First-principles data

Q: What does PBEsol on HSE06 geometries give for Sb at the Hf position in HZO (Pc) (polar orthorhombic phase, alternating Hf/Zr (001) layers, charge state 0, S = 1/2, approximately C1 symmetry) (remark: this charge is never the stable one)?
A: The total spin-up minus spin-down population of the Hf atoms is 0.02 electrons, the total spin-up minus spin-down population of the O atoms is 0.63 electrons, the total spin-up minus spin-down population of the Sb atoms is 0.30 electrons and the total spin-up minus spin-down population of the Zr atoms is 0.05 electrons.

Q: What does DD-PBE0 on HSE06 geometries give for W at the Hf position in hafnium oxide (Pca21) (q = -1, S = 3/2, approximately C1 symmetry) (remark: the electron may be partly the host's own)?
A: The total spin-up minus spin-down population of the Hf atoms is 0.15 electrons, the total spin-up minus spin-down population of the O atoms is 0.64 electrons and the total spin-up minus spin-down population of the W atoms is 2.21 electrons.